DFT results

interstitial F in the Mo(100) subsurface, least tightly bound of 8 adsorbed F per cell (10.1 per nm²), incorporated at its most favorable site up to 2.15 Å into the slab, with the others kept on the surface / rev-vdW-DF2 / height of the fluorine atom over the uppermost atoms of the pristine surface: -0.86 Å / distance from the fluorine atom to its nearest molybdenum neighbor: 2.09 Å / F–F separation to the closest fluorine atom: 2.36 Å / shortest distance from this fluorine atom to another fluorine atom of the layer: 2.36 Å / partial charge on F from Bader analysis: -0.79 e